Computed values

| compound | space group | system | theory | remark | result |
|---|---|---|---|---|---|
| NH2/H-terminated Si(100)-(2×1) (one of each per dimer, all NH2 on the same side of the dimer row) | - | C atom (in C2H4; bonded to 2 H and C, and to Si of the surface; one of 2 alike) of reacted C2H4 (inserted into a surface Si-Si bond), coverage 0.85 per nm² | r²SCAN on r²SCAN+rVV10 geometries | other products may be lower | Bader charge on C in the ground state -0.69 e; Q_Bader of C (final state, incl. core-hole charge) -1.32 e; increase in the adsorbate's Bader electron population with the core hole (an overestimate of the charge transfer) 0.38; spread of initial-state C 1s binding-energy shifts over like sites (maximum minus minimum) 0.07 eV |
| adsorbate-free Mo (110) facet | - | C atom (bonded to 2 H, O and C; one of 3 alike) of intact adsorbed (3-aminopropyl)triethoxysilane, coverage 0.65 per nm² | r²SCAN on r²SCAN+rVV10 geometries | - | Bader charge on C in the ground state 0.39 e; Q_Bader of C (final state, incl. core-hole charge) -0.66 e; increase in the adsorbate's Bader electron population with the core hole (an overestimate of the charge transfer) 0.62; spread of initial-state C 1s binding-energy shifts over like sites (maximum minus minimum) 0.15 eV |
| 4H-SiC | P63mc | Mg on Si's site next to S on C's site, 4H polytype, charge 0, on the Si site with 4 C at 1.88 to 1.89 Å and the C site with 4 Si at 1.89 Å, atom: C with 3 Si at 1.81 to 1.83 Å and 1 Mg at 2.03 Å, 2.0 Å from the defect | r2SCAN | - | ground-state Bader charge of C -2.75 e; Δq_Bader(C) relative to the pristine bulk -0.02 e |
| adsorbate-free Ru (0001) facet | - | C atom (bonded to H and 2 C, and to Ru of the surface; one of 3 alike) of intact adsorbed ZrCp(NMe2)3, coverage 0.99 per nm² | r²SCAN on r²SCAN+rVV10 geometries | partly dissociated, with a bond stretched by over 18% | Bader charge on C in the ground state -0.14 e; Q_Bader of C (final state, incl. core-hole charge) -1.17 e; increase in the adsorbate's Bader electron population with the core hole (an overestimate of the charge transfer) 0.89; spread of initial-state C 1s binding-energy shifts over like sites (maximum minus minimum) 0.16 eV |
| β-Ga2O3 (010) surface without adsorbates | - | C atom (bonded to 3 F and C; C-F 1.33 to 1.35 Å, C-C 1.55 Å) of intact adsorbed hexafluoroacetylacetone (enol), coverage 0.73 per nm² | r²SCAN on r²SCAN+rVV10 geometries | the surface is metastable, as it has a lower form; at best metastable, as a reacted form is lower; a bond of the surface opens | Bader charge on C in the ground state 1.86 e; Q_Bader of C (final state, incl. core-hole charge) 0.92 e; increase in the adsorbate's Bader electron population with the core hole (an overestimate of the charge transfer) 0.19 |
| (-111) face of monoclinic-phase HfO2 hydroxylated to 2.3 terminal and 2.3 bridging OH nm⁻² with 2.3 coadsorbed H2O nm⁻² | - | C atom (bonded to 3 H and C; C-C 1.48 Å) of intact adsorbed acetylacetone (enol), coverage 0.76 per nm² | r²SCAN on r²SCAN+rVV10 geometries | at best metastable, as a reacted form is lower | Bader charge on C in the ground state 0.04 e; Q_Bader of C (final state, incl. core-hole charge) -1.12 e; increase in the adsorbate's Bader electron population with the core hole (an overestimate of the charge transfer) 0.09 |
| amorphous Al2O3 with 7.2 F per nm² | - | C atom (bonded to 2 F and C; C-F 1.30 Å, C-C 1.33 Å) of intact adsorbed hexafluorobutadiene, coverage 0.90 per nm² | r²SCAN on r²SCAN+rVV10 geometries | one small patch, and a learned potential made the glass; the surface is metastable, as it has a lower form | Bader charge on C in the ground state 1.17 e; Q_Bader of C (final state, incl. core-hole charge) 0.32 e; increase in the adsorbate's Bader electron population with the core hole (an overestimate of the charge transfer) 0.07 |
| β-Si3N4(0001) slab terminated by 6.0 NH2 and 6.0 NH per square nanometer of surface | - | C atom (bonded to 3 H and O; one of 4 alike) of intact adsorbed Ti(OMe)4, coverage 0.67 per nm² | r²SCAN on r²SCAN+rVV10 geometries | - | Bader charge on C in the ground state 0.56 e; Q_Bader of C (final state, incl. core-hole charge) -0.54 e; increase in the adsorbate's Bader electron population with the core hole (an overestimate of the charge transfer) 0.07; spread of initial-state C 1s binding-energy shifts over like sites (maximum minus minimum) 0.16 eV |
| SiO2 (amorphous, 4.1 surface F per nm²) | - | C atom (bonded to 2 H, N and C; C-N 1.51 Å, C-C 1.52 Å) of intact adsorbed Hf(NEt2)4, coverage 0.69 per nm² | r²SCAN on r²SCAN+rVV10 geometries | one small patch, and a learned potential made the glass; the surface is metastable, as it has a lower form | Bader charge on C in the ground state 0.30 e; Q_Bader of C (final state, incl. core-hole charge) -0.77 e; increase in the adsorbate's Bader electron population with the core hole (an overestimate of the charge transfer) 0.09 |
| distorted form of the adsorbate-free c-TaN(100) surface | - | C atom (bonded to H and 2 C, and to Ta of the surface; C-C 1.49 Å, C-surface Ta 2.29 Å; one of 2 alike) of intact adsorbed benzene, coverage 0.65 per nm² | r²SCAN on r²SCAN+rVV10 geometries | the thin slab distorts; the surface is metastable, as it has a lower form | Bader charge on C in the ground state -0.24 e; Q_Bader of C (final state, incl. core-hole charge) -1.16 e; increase in the adsorbate's Bader electron population with the core hole (an overestimate of the charge transfer) 0.63 |
| additional C atom in a-Al60Ti40 | - | in one cell, at the most stable site, with nearby atoms Ti 2.03, Ti 2.04, Al 2.07, Ti 2.12, Ti 2.18, Ti 2.18 Å away | r2SCAN | a learned potential made the glass | partial charge on carbon from Bader analysis -2.34 e; approximate partial volume of C 5.1 Å^3; change in the cell's magnetic moment on adding C 1.13 μ_B; displacement of the most displaced host atom (Ti) 0.32 Å |
| clean (010)-oriented NiSi surface (Pnma convention, b shorter than a and c) | - | C atom (bonded to 3 H and N; one of 6 alike) of intact adsorbed ZrCp(NMe2)3, coverage 0.44 per nm² | r²SCAN on r²SCAN+rVV10 geometries | the thin slab distorts; the surface is metastable, as it has a lower form; partly dissociated, with a bond stretched by over 18%; a charge-transfer final state, so the main line may lie higher | Q_Bader of C (final state, incl. core-hole charge) -0.77 e; increase in the adsorbate's Bader electron population with the core hole (an overestimate of the charge transfer) 0.55 |
| clean GaAs(110) surface | - | C atom (bonded to 2 F and C, and to As of the surface) of intact adsorbed hexafluorobutadiene, coverage 0.74 per nm² | r²SCAN on r²SCAN+rVV10 geometries | - | Bader charge on C in the ground state 0.96 e; Q_Bader of C (final state, incl. core-hole charge) 0.14 e; increase in the adsorbate's Bader electron population with the core hole (an overestimate of the charge transfer) 0.54 |
| hydroxylated wurtzite ZnO(10-10), with 3.0 terminal OH, 3.0 bridging OH and 3.0 H2O per nm² of surface | - | C atom (in C6H18HfN3; bonded to 3 H and N; one of 6 alike) of the adsorbed product of the step O-H* + Hf(NMe2)4 → O-Hf(NMe2)3* + HNMe2, coverage 0.75 per nm² | r²SCAN on r²SCAN+rVV10 geometries | the product may have lower forms | Bader charge on C in the ground state 0.37 e; Q_Bader of C (final state, incl. core-hole charge) -0.75 e; increase in the adsorbate's Bader electron population with the core hole (an overestimate of the charge transfer) 0.08; spread of initial-state C 1s binding-energy shifts over like sites (maximum minus minimum) 0.32 eV |
| gallium(III) phosphide (GaP) | F-43m, No. 216 | C on Ga's site at the coherent twin boundary on (111), a rotation twin, charge +1 | r²SCAN (VASP) | - | net atomic charge of C from Bader analysis, site nearest the fault plane -1.0 e; distance from C on the site closest to the fault plane to its nearest P neighbor 1.988 Å; off-center displacement of C at the site closest to the fault plane 0.02 Å; net atomic charge of C from Bader analysis, far from the fault -1.0 e; shortest C–P bond length far from the fault 1.985 Å; C off-site displacement (far from the fault plane) 0.01 Å |
| adsorbate-free Cu (100) facet | - | C atom (bonded to O and Mo, and to 2 Cu of the surface; one of 2 alike) of intact adsorbed Mo(CO)6, coverage 0.99 per nm² | r²SCAN on r²SCAN+rVV10 geometries | at best metastable, as a reacted form is lower | Bader charge on C in the ground state 0.47 e; Q_Bader of C (final state, incl. core-hole charge) -0.28 e; increase in the adsorbate's Bader electron population with the core hole (an overestimate of the charge transfer) 1.21 |
| adsorbate-free Co (0001) facet | - | C atom (in C2H5; bonded to 2 H and C, and to 3 Co of the surface; one of 2 alike) of the adsorbed product of the step ZnEt* → Zn* + Et* (earlier: ZnEt2 dissociates at its bond to Et), coverage 1.19 per nm² | r²SCAN on r²SCAN+rVV10 geometries | the product may have lower forms | Bader charge on C in the ground state -0.41 e; Q_Bader of C (final state, incl. core-hole charge) -1.15 e; increase in the adsorbate's Bader electron population with the core hole (an overestimate of the charge transfer) 0.70; spread of initial-state C 1s binding-energy shifts over like sites (maximum minus minimum) 0.11 eV |
| hydroxylated monoclinic ZrO2(-111) surface (4.5 bridging OH/nm²) | - | C atom (bonded to 3 H and O; one of 4 alike) of intact adsorbed Hf(OMe)4, coverage 0.75 per nm² | r²SCAN on r²SCAN+rVV10 geometries | a bond of the surface opens | Bader charge on C in the ground state 0.56 e; Q_Bader of C (final state, incl. core-hole charge) -0.52 e; increase in the adsorbate's Bader electron population with the core hole (an overestimate of the charge transfer) 0.15; spread of initial-state C 1s binding-energy shifts over like sites (maximum minus minimum) 0.40 eV |
| bare InP(110) | - | C atom (bonded to H and 2 O) of intact adsorbed HCOOH, coverage 0.68 per nm² | r²SCAN on r²SCAN+rVV10 geometries | less sure, as electrons probably drifted into a level that the hole pulls down | Q_Bader of C (final state, incl. core-hole charge) 0.47 e; increase in the adsorbate's Bader electron population with the core hole (an overestimate of the charge transfer) 0.65 |
| a-InGaZnO4 (6.9 OH/nm²) | - | C atom (in C6H16HfN2; bonded to 3 H and C; 2.7 Å above the adsorbate-free surface's top heavy atom) of the adsorbed product of the step O-H* + O-Hf(NEtMe)3* → (O)2Hf(NEtMe)2* + HNEtMe (earlier: Hf(NEtMe)4 binds at O-H and loses NEtMe as HNEtMe), coverage 0.86 per nm² | r²SCAN on r²SCAN+rVV10 geometries | one small patch, and a learned potential made the glass; the surface is metastable, as it has a lower form; the product may have lower forms | Bader charge on C in the ground state -0.03 e; Q_Bader of C (final state, incl. core-hole charge) -1.10 e; increase in the adsorbate's Bader electron population with the core hole (an overestimate of the charge transfer) 0.16 |
| bare diamond(100), with symmetric dimers (2×1) | - | surface C atom (bonded to H and 3 C; 0.1 Å above the adsorbate-free surface's top heavy atom) beside reacted EtSH (split into C2H5S (on C) and H (on C)), coverage 0.99 per nm² | r²SCAN on r²SCAN+rVV10 geometries | other products may be lower | Bader charge on C in the ground state 0.01 e; Q_Bader of C (final state, incl. core-hole charge) -0.94 e |
| HfN | Fm-3m | interstitial C, another low site, C takes a site of N and pushes that atom out, C next to 1 N, host N displaced off the lattice sites, 0.01 Å from the nearest ideal N site | r2SCAN | - | q_Bader(C) -1.27 e; carbon atomic volume V from Bader partitioning 10.8 Å^3 |
| pristine (001) facet of C54-type TiSi2 | - | C atom (in C3H9Si; bonded to 3 H and Si, and to Ti of the surface) of reacted SiMe3F (split into C3H9Si (on Si and Ti) and F (on Ti)), coverage 0.64 per nm² | r²SCAN on r²SCAN+rVV10 geometries | the thin slab distorts; the surface is metastable, as it has a lower form; other products may be lower | Bader charge on C in the ground state -0.77 e; Q_Bader of C (final state, incl. core-hole charge) -1.44 e; increase in the adsorbate's Bader electron population with the core hole (an overestimate of the charge transfer) 0.64 |
| uncovered (111) face of CoSi2 with a terminal silicon–cobalt–silicon trilayer | - | C atom (in a molecule with no bond to the surface; bonded to 2 H, C and Ga; one of 3 alike) of intact adsorbed GaEt3, coverage 0.91 per nm² | r²SCAN on r²SCAN+rVV10 geometries | at best metastable, as a reacted form is lower | Bader charge on C in the ground state -0.31 e |
| clean anatase TiO2(101) surface | - | C atom (bonded to N and 2 C; C-N 1.36 Å, C-C 1.40 to 1.41 Å) of intact adsorbed benzotriazole, coverage 0.86 per nm² | r²SCAN on r²SCAN+rVV10 geometries | - | Bader charge on C in the ground state 0.49 e; Q_Bader of C (final state, incl. core-hole charge) -0.83 e; increase in the adsorbate's Bader electron population with the core hole (an overestimate of the charge transfer) 0.10 |
| adsorbate-free W (110) facet | - | C atom (bonded to 3 H and N; C-N 1.46 Å; one of 4 alike) of intact adsorbed Sn(NMe2)4, coverage 0.88 per nm² | r²SCAN on r²SCAN+rVV10 geometries | at best metastable, as a reacted form is lower | Bader charge on C in the ground state 0.32 e; Q_Bader of C (final state, incl. core-hole charge) -0.80 e; increase in the adsorbate's Bader electron population with the core hole (an overestimate of the charge transfer) 0.54; spread of initial-state C 1s binding-energy shifts over like sites (maximum minus minimum) 0.23 eV |
| bare bixbyite In2O3(111) | - | C atom (bonded to 3 H and Si; C-Si 1.88 Å) of intact adsorbed SiMe2(NMe2)2, coverage 0.56 per nm² | r²SCAN on r²SCAN+rVV10 geometries | - | Bader charge on C in the ground state -0.67 e; Q_Bader of C (final state, incl. core-hole charge) -1.36 e; increase in the adsorbate's Bader electron population with the core hole (an overestimate of the charge transfer) 0.14 |
| La2O3(0001) (hexagonal, hydroxylated, 10.0 OH/nm²) | - | C atom (in C4H10Al; bonded to 2 H, C and Al; one of 2 alike) of the adsorbed product of the step O-H* + AlEt3 → O-AlEt2* + C2H6, coverage 0.83 per nm² | r²SCAN on r²SCAN+rVV10 geometries | one of several forms of this termination; the surface is metastable, as it has a lower form; the product may have lower forms | Bader charge on C in the ground state -0.62 e; spread of initial-state C 1s binding-energy shifts over like sites (maximum minus minimum) 0.17 eV |
| bare Cu2O(111) | - | C atom (bonded to 2 C and N) of intact adsorbed aniline, coverage 0.81 per nm² | r²SCAN on r²SCAN+rVV10 geometries | another termination may be more stable; the surface is metastable, as it has a lower form; includes a rearrangement of the slab; less sure, as electrons probably drifted into a level that the hole pulls down | Q_Bader of C (final state, incl. core-hole charge) -0.89 e; increase in the adsorbate's Bader electron population with the core hole (an overestimate of the charge transfer) 0.25 |
| bare TiN(100) | - | C atom (in CH3; bonded to 3 H, and to Ti of the surface) of the adsorbed product of the step InMe3 → InMe2* + Me*, coverage 0.86 per nm² | r²SCAN on r²SCAN+rVV10 geometries | the product may have lower forms | Bader charge on C in the ground state -0.45 e; Q_Bader of C (final state, incl. core-hole charge) -1.20 e; increase in the adsorbate's Bader electron population with the core hole (an overestimate of the charge transfer) 0.59 |
| adsorbate-free Rh (111) facet | - | C atom (in C2H6Al; bonded to 3 H and Al, and to Rh of the surface) of the adsorbed product of the step AlMe3 → AlMe2* + Me*, coverage 1.01 per nm² | r²SCAN on r²SCAN+rVV10 geometries | the product may have lower forms | Bader charge on C in the ground state -0.43 e; Q_Bader of C (final state, incl. core-hole charge) -1.24 e; increase in the adsorbate's Bader electron population with the core hole (an overestimate of the charge transfer) 0.68 |
| adsorbate-free Al (111) facet | - | C atom (bonded to 3 H and N; one of 2 alike) of intact adsorbed SiH3(NMe2), coverage 0.91 per nm² | r²SCAN on r²SCAN+rVV10 geometries | the hole is probably overscreened in this small cell | Q_Bader of C (final state, incl. core-hole charge) -0.83 e; increase in the adsorbate's Bader electron population with the core hole (an overestimate of the charge transfer) 0.42 |